rev-vdW-DF2 gives a cluster of 3 Pd atoms on the clean β-Si3N4(0001) surface (minimum-energy configuration found, non-reacted with the surface) (remark: the same calculation in r2SCAN+rVV10 missed its lab check; the surface is metastable, as it has a lower form) an Eb/n relative to isolated adatoms (positive = attractive) of 0.03 eV, a ΔE for detaching one adatom to infinite separation on the surface of 0.04 eV, an E_form per atom (vs. bulk metal) of -0.05 eV and a binding energy per atom relative to free atoms (positive = bound) of 4.08 eV. HSE06+D3(BJ)//r2SCAN+rVV10 gives a 2-atom Re cluster on Si(111), with one CH3 on each top Si atom (lowest form found, unreacted with the surface) (remark: the same calculation in r2SCAN+rVV10 missed its lab check; rests on an intact structure that is metastable against reacting with the surface) an Eb/n relative to isolated adatoms (positive = attractive) of 1.10 eV, a ΔE for detaching one adatom to infinite separation on the surface of 2.20 eV and a binding energy per atom relative to free atoms (positive = bound) of 1.40 eV. PBEsol predicts that 3-atom Re nucleus on a substrate-free MoS2 monolayer with one S vacancy for every 16 top S sites (minimum-energy configuration found, non-reacted with the surface) (remark: the same calculation in r2SCAN+rVV10 missed its lab check; each separated part has a vacancy of its own; rests on an intact structure that is metastable against reacting with the surface; the flat form isn't level) has an Eb/n relative to isolated adatoms (positive = attractive) of 0.45 eV and a ΔE for detaching one adatom to infinite separation on the surface of 0.69 eV. r2SCAN+rVV10 predicts that a cluster of 2 Mg atoms on Mo(110) precovered with 0.5 ML of O at threefold sites in a (2×1) pattern (most stable structure found, including reactions with the surface) (remark: this method missed its lab check; it reacts with the surface, and a lower structure may well be missing) has an Eb/n relative to isolated adatoms (positive = attractive) of 0.09 eV, an E_form per atom (vs. bulk metal) of -0.48 eV and a binding energy per atom relative to free atoms (positive = bound) of 2.30 eV. PBEsol predicts that a 3-atom Au cluster on α-cristobalite SiO2(101) with 2.4 OSiMe3 and 2.4 OH per nm² (lowest form found, unreacted with the surface) (remark: the same calculation in r2SCAN+rVV10 missed its lab check; may include a change of the surface itself; an atom lies within the surface) has an Eb/n relative to isolated adatoms (positive = attractive) of 1.40 eV, a ΔE for detaching one adatom to infinite separation on the surface of 0.91 eV, an E_form per atom (vs. bulk metal) of 1.91 eV and a binding energy per atom relative to free atoms (positive = bound) of 1.82 eV. r2SCAN+rVV10 gives Sn_2 cluster on the clean TiC(100) surface (minimum-energy configuration found, non-reacted with the surface) (remark: this method missed its lab check) an Eb/n relative to isolated adatoms (positive = attractive) of 0.67 eV, a ΔE for detaching one adatom to infinite separation on the surface of 1.35 eV and a binding energy per atom relative to free atoms (positive = bound) of 3.54 eV. r2SCAN+rVV10 gives a 6-atom Mg cluster on bare rutile TiO2(110) (lowest form found, unreacted with the surface) (remark: this method missed its lab check; a larger cell may hold a lower, longer shape; rests on an intact structure that is metastable against reacting with the surface; depends on the slab's thickness) an Eb/n relative to isolated adatoms (positive = attractive) of -0.28 eV, a ΔE for detaching one adatom to infinite separation on the surface of -0.60 eV, an E_form per atom (vs. bulk metal) of -0.38 eV, a binding energy per atom relative to free atoms (positive = bound) of 2.19 eV, an energy to split into supported clusters of 4 and 2 atoms of -1.31 eV and an energy to split into supported clusters of 3 and 3 atoms of -1.50 eV. RPBE predicts that cluster of 6 Sb atoms on Pt(111) (minimum-energy configuration found, non-reacted with the surface) (remark: the same calculation in r2SCAN+rVV10 missed its lab check; a larger cell may hold a lower, longer shape) has an Eb/n relative to isolated adatoms (positive = attractive) of -0.54 eV, a ΔE for detaching one adatom to infinite separation on the surface of -0.89 eV and a binding energy per atom relative to free atoms (positive = bound) of 3.65 eV. PBEsol predicts that a 6-atom Pd cluster on bare RuAl(110) (lowest form found, unreacted with the surface) (remark: the same calculation in r2SCAN+rVV10 missed its lab check) has an Eb/n relative to isolated adatoms (positive = attractive) of 0.24 eV, a ΔE for detaching one adatom to infinite separation on the surface of 0.41 eV, an E_form per atom (vs. bulk metal) of -0.09 eV, a binding energy per atom relative to free atoms (positive = bound) of 4.53 eV, an energy to split into supported clusters of 4 and 2 atoms of 0.72 eV and an energy to split into supported clusters of 3 and 3 atoms of 0.67 eV. rev-vdW-DF2 predicts that a 3-atom Mg cluster on the bare, p(2×2)-reconstructed Ge(100) surface with buckled dimers (minimum-energy configuration found, non-reacted with the surface) (remark: the same calculation in r2SCAN+rVV10 missed its lab check; may include a change of the surface itself; a much lower form may have been missed; the heaped form may be barely stable, or a saddle; the flat form isn't level) has an Eb/n relative to isolated adatoms (positive = attractive) of 0.04 eV, a ΔE for detaching one adatom to infinite separation on the surface of 0.04 eV, an E_form per atom (vs. bulk metal) of -0.18 eV and a binding energy per atom relative to free atoms (positive = bound) of 1.55 eV. HSE06+D3(BJ)//r2SCAN+rVV10 predicts that an adsorbed 2-atom Co cluster on the clean hexagonal La2O3 (0001) facet (minimum-energy configuration found, non-reacted with the surface) (remark: the same calculation in r2SCAN+rVV10 missed its lab check) has an Eb/n relative to isolated adatoms (positive = attractive) of 0.46 eV, a ΔE for detaching one adatom to infinite separation on the surface of 0.93 eV and a binding energy per atom relative to free atoms (positive = bound) of 1.84 eV. rev-vdW-DF2 gives Pt_2 cluster on the clean InP(110) surface (most stable structure found, including reactions with the surface) (remark: the same calculation in r2SCAN+rVV10 missed its lab check; an atom lies within the surface; may include a change of the surface itself; it reacts with the surface, and a lower structure may well be missing) an Eb/n relative to isolated adatoms (positive = attractive) of -0.03 eV.